At the WC level, the cerium silver arsenide CeAg3As2 in No. 164 shows a theoretical energy band gap of 0.00 eV.
At the DFT-HSE06 level, MgPbSSe in No. 166 (ordered R3m structure with 12% unlike-atom pairs) shows a mean atomic volume of 23.2 A^3/atom.
According to rev-vdW-DF2, the hafnium oxide HfO3 in No. 63 ((010) biaxial strain, ε = +0.5%) has a median of the energy distribution of optical transitions of 9.078 eV, a total energy per atom referenced to zero strain of 0.473 meV atom⁻¹ and a mean in-plane stress σ_∥ (positive = tensile) of 1.621 GPa.
At the SCAN+rVV10 level, FeC4N6 in No. 136 shows a harmonic average of the effective mass of holes over crystal directions of 1.354 m₀.
According to rVV10, C10H6Cl2AuI4N2 in No. 2 has a mean atomic volume of 17.6 A^3/atom.
At the DFT-HSE06 level, B3AlNAs3 in P3m1 shows a mean atomic volume of 13.6 A^3/atom.
According to DFT-r2SCAN, Rh10SnGe5 in Pm (-3% biaxial strain in the (001) plane) has a d_max from Sn to its first coordination shell of 3.130 Å and a strain along the (001) plane normal of 4.423 %.
At the DFT-PBEsol level, the dysprosium palladium zinc silicide Dy2Pd3ZnSi4 in No. 115 shows a density of states N(E) averaged over approximately E_F ± 0.2 eV of 1.775 states/eV per atom, a spin polarization near the Fermi level of -81.26 % and a largest single-site spin moment (m_max) of 4.707 Bohr magnetons.